| Formula | Space group | Case | Theory | Remark | Result |
|---|---|---|---|---|---|
| HCl/InP(110) (6.1 molecules nm⁻² adsorbed on the clean surface) | - | removal of one surface atom as PCl3(g), 1.47 nm² cell | r2SCAN+rVV10 | not checked against measurements; a rebuilt layer, which a real surface needn't reach; an upper bound | removal energy (at the easiest site found, with any ligands taken from the surface) 4.80 eV |
| gas-phase reaction NH3 + SiF(OSiH3)3 → HF + Si(NH2)(OSiH3)3 | - | second reactant: a molecular model of a fluoride; surface modeled: silica | transition-state theory with Eckart tunneling on r2SCAN-D4//ωB97X-D3(BJ) | not checked against measurements | log10 of the rate constant in cm³ molecule⁻¹ s⁻¹ (100 °C, high-pressure limit) -26.8; log10 of the rate constant in cm³ molecule⁻¹ s⁻¹ (200 °C, high-pressure limit) -24.1; log10 of the rate constant in cm³ molecule⁻¹ s⁻¹ (300 °C, high-pressure limit) -22.3; log10 of the rate constant in cm³ molecule⁻¹ s⁻¹ (400 °C, high-pressure limit) -21.0 |
| isolated system of one neutral silicon atom and one neutral tungsten atom | - | lowest electronic state found | scalar-relativistic r2SCAN | - | highest occupied orbital energy (0.6 Å apart) -4.91 eV; highest occupied orbital energy (0.7 Å apart) -4.91 eV; highest occupied orbital energy (0.8 Å apart) -5.11 eV; highest occupied orbital energy (0.9 Å apart) -4.52 eV; highest occupied orbital energy (1 Å apart) -4.32 eV; highest occupied orbital energy (1.1 Å apart) -3.96 eV |
| (0001) surface of β-Si3N4 with NH2 and NH coverages of 6.0 and 6.0 nm⁻² | - | surface N atom (bonded to H and Si, and to Hf of the adsorbate; accepting an H bond from N; 0.1 Å above the adsorbate-free surface's top heavy atom) beside the adsorbed product of the step N-H* + Hf(NEtMe)4 → N-Hf(NEtMe)3* + HNEtMe, coverage 0.67 per nm² | PBEsol ΔSCF on r2SCAN+rVV10 geometries | its lab check passed, but had no case like this; the product may have lower forms | core-level N 1s binding energy (from the vacuum level of the adsorbate-free surface, calibrated to one measured line) 400.41 eV; core-level N 1s binding-energy shift (relative to the substrate's own line) -0.14 eV |
| amorphous multicomponent oxide with In, Ga and Zn cations in a mole ratio of 1:2:1 | - | O atom (bonded to 1 In, 1 Ga and 1 Zn; to 1 In, 1 Ga and 2 Zn without the defect; 3.61 Å from the defect) at an O vacancy holding one H (charge -1; as H on metal; the missing O was bonded to 1 In, 1 Ga and 1 Zn; nearest metals In at 2.0 Å, Zn at 2.1 Å, Ga at 2.6 Å, Ga at 3.2 Å and Zn at 3.5 Å) | r2SCAN | such values missed their lab check; a learned potential made the glass; metals trap two of the electrons, and in HSE06 such forms are almost never as stable as charge +1; includes a lasting rearrangement of the glass | quadrupole coupling C_Q of ¹⁷O 2.52 MHz; field-gradient asymmetry η 0.14 |
| GaAs (F-43m) with N replacing 3.12% of the As atoms (6.9×10²⁰ cm⁻³) | - | periodic array of neutral dopants, at the undoped r2SCAN lattice, no spin-orbit coupling | r2SCAN | not checked against measurements | shift on doping of the lowest level into which the conduction band edge splits -0.566 eV; spectral weight of the lowest level into which the conduction band edge splits 57 %; shift on doping of the second-lowest level into which the conduction band edge splits 0.289 eV; spectral weight of the second-lowest level into which the conduction band edge splits 34 % |
| the gas-phase dissociative ionization e⁻ + SiF(OMe)2 → Si(OMe)2⁺ + F + 2 e⁻ | - | - | ωB97M-V//ωB97X-D3(BJ) | not checked against measurements | thermochemical threshold energy at 0 K 12.95 eV |
| tetragonal zirconium(IV) oxide | - | Ni interstitial (Ni_i) | HSE06 | a lower state may be missing; less sure for a partly filled d or f shell; the host's gap may be too narrow; this method missed its lab check | transition level above valence band (+2/+1) 3.66 eV; transition level below conduction band (+2/+1) 2.08 eV; transition level above valence band (+1/0) 4.90 eV; transition level below conduction band (+1/0) 0.83 eV |
| an isolated pair of neutral Cr and Sr atoms | - | lowest electronic state found, spin-unrestricted | scalar-relativistic r2SCAN | - | expectation value of S² (0.25 Å apart) 0.00; expectation value of S² (0.3 Å apart) 0.00; expectation value of S² (0.35 Å apart) 6.00; expectation value of S² (0.4 Å apart) 6.00; expectation value of S² (0.45 Å apart) 6.01; expectation value of S² (0.5 Å apart) 0.00 |
| amorphous TiO2 with 4.1 OH/nm² | - | reaction [C4H9S]* + MoO2Cl2 → Cl* + [C4H9S]MoO2Cl at a full inhibitor layer of butanethiol (bound by BuSH + OH* → C4H9S* + H2O; 2.7 per nm²), 1.46 nm² cell, gas at 10 Pa | transition-state theory on ωB97M-V//r2SCAN+rVV10 | not checked against measurements; in the adsorbed product the ligand only bridges to the surface; one patch of a glass that a learned potential made; with estimated vibrations | Arrhenius activation energy of desorption of the gaseous product (400 °C) 1.54 eV; log10 of the rate constant of desorption of the gaseous product in s⁻¹ (400 °C) 8.0 |
| Ru | P63/mmc | in tension along [10-10], other stresses relaxed | r2SCAN | not checked against measurements | engineering tensile strain at the peak stress 15 % |
| copper | #225 | B-steps, running along a close-packed direction with triangular microfacets, on the (111) surface, unreconstructed, one layer high | r2SCAN+rVV10 on rescaled PBEsol geometries | this method missed its lab check | step formation energy per length (extrapolated to an isolated step from terraces 5.1 to 13.8 Å wide) 121.8 meV/Å |
| kotulskite (PdTe) | P63/mmc | r2SCAN structure | r2SCAN with spin–orbit coupling + Boltzmann transport with a constant relaxation time | the same calculation in r2SCAN missed its lab check on Hall coefficients for a constant mean free path; the mean Hall coefficient's sign depends on the scattering that is assumed | ordinary weak-field Hall coefficient at 295 K (negative if electron-like) (field along a) 2.10 ×10⁻¹⁰ m³/C; ordinary weak-field Hall coefficient at 295 K (negative if electron-like) (field along c) -1.64 ×10⁻¹⁰ m³/C; ordinary weak-field Hall coefficient at 295 K (negative if electron-like) (averaged over directions) 0.850 ×10⁻¹⁰ m³/C |
| amorphous In-Zn oxide (In:Zn = 1:3) | - | nearest metal to an H on metal at an O vacancy holding two H (charge +2) | LAK ΔSCF on r2SCAN geometries | not checked against measurements; a learned potential made the glass | scatter (1σ) of the core-level Zn 2p binding-energy shift (over 4 sites where that is Zn) 0.31 eV |
| the gas-phase dissociative ionization e⁻ + SnH2(NMe2) → SnH(NMe2) + H⁺ + 2 e⁻ | - | - | r2SCAN-D4//ωB97X-D3(BJ) | not checked against measurements | thermochemical threshold energy at 0 K 15.20 eV |
| tetragonal rutile tin(IV) oxide | - | 300 K, relaxation-time approximation | r2SCAN + Boltzmann transport (3- and 4-phonon and isotope scattering) | - | phonon mean free path (below which 10% of the heat is carried) 13 nm; phonon mean free path (below which 50% of the heat is carried) 79 nm; phonon mean free path (below which 90% of the heat is carried) 1300 nm |
| indium gallium zinc oxide | #10 | vacancy on the O sublattice next to Si substituting for Ga (VO–SiGa), Ga and Zn ordered in rows, charge +1, on the O site with 2 Ga at 1.88 to 2.15 Å and 2 Zn at 1.97 Å, atom: O with 1 Si at 1.63 Å and 2 Zn at 2.05 to 2.06 Å, 1.6 Å from the defect | r2SCAN | the vacancy's electrons may be shared out unevenly | Bader charge of O (ground state) -1.51 e; change in the Bader charge of O (from the perfect crystal) -0.21 e |
| detachment of HN(CH3)2 from the Mo center of Mo(HN(CH3)2)(NH)* yielding Mo(NH)* and HN(CH3)2* on the Mo/N termination of β-Mo2N(001) | - | - | optB88-vdW//rev-vdW-DF2 | this method puts whole depositions too far uphill; the program warned about an electronic state | reaction energy (each species adsorbed separately) 0.25 eV |
| N solute at the Σ3 (111)[1-10] STGB in fcc Ir | - | most stable interstitial site, one solute atom per 0.77 nm² | r2SCAN | this method missed its lab check | segregation energy from an interstitial site in bulk Ir (negative if bound) -0.08 eV |
| Ce-substituted Pca2₁ Hf0.5Zr0.5O2, 6.25% of cation sites | - | stress-free, one quasi-random Hf15Zr15Ce2O64 cell, uniform polarization reversal through the tetragonal structure | HSE06 on r2SCAN+rVV10 geometries | not checked against measurements | switching barrier 48.9 meV per formula unit |
| amorphous In-Ga-Zn oxide (In:Ga:Zn = 3:1:1) | - | In atom (with a share of the trapped electrons; neighbours O at 2.01, 2.15, 2.17 and 2.36 Å; nearest metal Ga at 2.63 Å; 1.63 Å from the defect) at an O vacancy holding one H (charge -1; as H on metal; the missing O was bonded to 2 In and 2 Zn; nearest metals Ga at 1.6 Å, In at 1.6 Å, Zn at 2.1 Å, Ga at 3.2 Å and Zn at 3.4 Å) | r2SCAN | such values missed their lab check, which had only other elements; a learned potential made the glass; it may ionize in a larger cell; metals trap two of the electrons, and in HSE06 such forms are almost never as stable as charge +1 | quadrupole coupling C_Q of ¹¹⁵In 201 MHz; field-gradient asymmetry η 0.56 |
| gaseous [InMe2(NMe2)]2 | - | - | PBE0-D3(BJ) | - | In-C distance (centre to ligand) 2.160 Å; In-N distance (centre to ligand) 2.244 Å; intrinsic atomic orbital charge on the central In 0.95 e; Bader charge on the central In 1.38 e; distance between the two central atoms 3.263 Å |
| Al(N(CH3)2)2Br adsorbed on the Al-terminated γ-TiAl(110) surface | - | - | rev-vdW-DF2 | - | zero-point energy change on adsorption 0.05 eV; net Bader charge on the adsorbate -1.08 e; work function change on adsorption (one adsorbate per 1.37 nm²) -0.26 eV; highest harmonic wavenumber of the adsorbate 3012 cm-1 |
| zinc-blende InAs | F-43m | H on As's site, charge +2, H relaxed off the site, like an interstitial beside a vacancy, no free-carrier scattering, 1e20 defects/cm³, 300 K, relaxation-time approximation | HSE06 (partly with r2SCAN force constants) + T-matrix and Boltzmann transport | the same calculation in r2SCAN missed its lab check on dopants that give free carriers; the defect's scattering is probably a little low | phonon frequency (below which 50% of the heat is carried) 0.73 THz; phonon mean free path (below which 50% of the heat is carried) 340 nm |
| gas-phase dissociative ionization e⁻ + MoCl(NMe2) → Mo(NMe2)⁺ + Cl + 2 e⁻ | - | - | B2GP-PLYP-D3(BJ)//ωB97X-D3(BJ) | not checked against measurements | thermochemical threshold energy at 0 K 10.80 eV |
| product complex of the gas-phase protolysis Al(N(CH3)2)3 + CH3OH → Al(N(CH3)2)2(CH3O) + HN(CH3)2 | - | singlet | PW6B95-D3(BJ)//ωB97X-D3(BJ) | not checked against measurements | enthalpy at 298 K relative to the separated reactants -164.4 kJ/mol |
| S adsorbed on clean Mo(110), coverage 1.2 nm⁻² | - | reaction H2S(g) → S(surface) + H2(g), 0.84 nm² cell | RPBE//r2SCAN+rVV10 | r2SCAN+rVV10 missed its lab check | mean reaction energy (from zero up to this coverage) -2.52 eV |
| substrate-free Hf0.5Zr0.5O2 film with a thickness of 8 cation layers, cut parallel to the (111) plane of the polar Pca21 crystal | - | polar axis c, Hf and Zr in alternate planes, with 1 × (OH⁻ added on the positive face and H⁺ added on the negative face) per 45 Å² cell | one-shot HSE06 on r2SCAN+rVV10 orbitals and geometries | not checked against measurements; sensitive to the arrangement of H; the k-mesh can miss a band edge | ionisation energy (polarization's positive face) 7.35 eV; ionisation energy (polarization's negative face) 6.55 eV; electron affinity (polarization's positive face) 2.20 eV; electron affinity (polarization's negative face) 1.41 eV; calculated band gap (counting any surface states) 5.14 eV |
| hydrogen-passivated silicon (110) surface outside the reaction site | - | reaction GeH3C4H9(g) → GeH2C4H9* + H* (dissociative adsorption) at two bonded surface atoms (bare Si and bare Si), 1.25 nm² cell | RPBE//r2SCAN+rVV10 | r2SCAN+rVV10 missed its lab check on barriers | activation barrier (from the adsorbed state) 0.41 eV; transition-state energy (relative to the separated reactants) 0.61 eV; overall barrier (largest rise from any state to a later one) 0.61 eV |
| gaseous TaCl4(NMe2) | - | name: tetrachloro(dimethylamido)tantalum | ωB97X-D3(BJ) | - | Hirshfeld charge on the Ta atom 0.63 e; least positive Hirshfeld charge on one Cl atom -0.20 e; most positive Hirshfeld charge on one Cl atom -0.16 e; Hirshfeld charge on the dimethylamido ligand 0.09 e |
| O-deficient Si-doped monoclinic Hf0.5Zr0.5O2 (P21/c), 6.25% of cations replaced by Si and 1.56% of O sites vacant without charge compensation | - | stress-free, one quasi-random Hf15Zr15Si2O63 cell | r2SCAN+rVV10 | - | mean Born effective charge of Si 3.55 e; mean Born effective charge of Hf 5.15 e; mean Born effective charge of Zr 5.24 e; mean Born effective charge of O -2.59 e |
| intermetallic YAg2 | #139 | r2SCAN structure | r2SCAN with spin–orbit coupling | - | ballistic conductance per area (across the (001) plane) 0.419 ×10¹⁵ S/m²; ballistic conductance per area (across the (100) plane) 0.445 ×10¹⁵ S/m²; ballistic conductance per area (across the (110) plane) 0.470 ×10¹⁵ S/m²; ballistic conductance per area (across the (101) plane) 0.451 ×10¹⁵ S/m²; ballistic conductance per area (across the (111) plane) 0.467 ×10¹⁵ S/m² |